Within r2SCAN, Co_Ir in Mg4IrZn in I4/mcm, No. 140 (sublattice concentration 1/8) is found to have a ΔE_sub of 2.0 eV.
Within LDA, Cd_Sb in SnSb2Te4 in R-3m, No. 166 (sublattice concentration 1/8) (remark: doubtful: it includes the strain energy of another functional's geometry) is found to have a ΔE_sub of -0.2 eV.
Within HSE06, Mg_Bi (3-fold site) in pilsenite (Bi4Te3) (sublattice concentration 1/16) (remark: doubtful: it includes the strain energy of another functional's geometry) is found to have a ΔE_sub of 0.7 eV.
Within HSE06, O_N (next to 3 V and 3 W) in CrV2WN4 in P-6m2, No. 187 (sublattice concentration 1/16) (remark: doubtful: it includes the strain energy of another functional's geometry) is found to have a ΔE_sub of 0.2 eV.
Within HSE06, Cd substituting for Mg in Mg2AuAg in Fm-3m (1 in 16) (remark: doubtful: it includes the strain energy of another functional's geometry) is found to have a ΔE_sub of 0.4 eV.
Within PET-MAD-S 1.6 (machine-learned potential), P_S (site 3 of 4) in Pb7SnS8 in P4/mmm, No. 123 (sublattice concentration 1/16) is found to have a ΔE_sub of 1.6 eV.
Within r2SCAN, Sn_Ga (site 3 of 6) in ordered In0.25Ga0.75N in P3m1, No. 156 (sublattice concentration 1/18) is found to have a ΔE_sub of 2.6 eV.
Ta substituting for Sn in fluorite-type PtSn2 in Fm-3m (1 in 16) was studied in r2SCAN (remark: doubtful), where its ΔE_sub equals 0.3 eV.
Cd_Al (site 1 of 4) in InAl4P2As3 in Imm2, No. 44 (sublattice concentration 1/12) was studied in r2SCAN, where its ΔE_sub equals 1.8 eV.
Within optB86b-vdW, Se_O (site 2 of 5) in X1-Lu2SiO5 (sublattice concentration 1/20) (remark: doubtful: it includes the strain energy of another functional's geometry) is found to have a ΔE_sub of 4.9 eV.
Hg_Cd (next to 3 S and 1 Te) in Cd2Zn4S3Te3 in P3m1, No. 156 (sublattice concentration 1/8) was studied in r²SCAN+rVV10, where its ΔE_sub equals 1.1 eV.
Al_Sn in La5Sn2O12 in C2/m, No. 12 (sublattice concentration 1/4) was studied in PET-MAD-S 1.6 (machine-learned potential), where its ΔE_sub equals -0.8 eV.
Ga substituting for Bi in Bi2O2Te in I4/mmm (1 in 10) was studied in r2SCAN, where its ΔE_sub equals -0.1 eV.
Within SevenNet-l3i5 (machine-learned potential), W_Ta in TaNi2Al5 in I4/mmm, No. 139 (sublattice concentration 1/5) is found to have a ΔE_sub of 1.0 eV.
Within r2SCAN, As_S (next to 1 Mo and 2 W) in a sheet of WMoS2Te2 (sublattice concentration 1/12) is found to have a ΔE_sub of 1.8 eV.
Bi_P in GaBP2 in P-4m2, No. 115 (sublattice concentration 1/16) was studied in SCAN+rVV10 (remark: doubtful: it includes the strain energy of another functional's geometry), where its ΔE_sub equals 2.5 eV.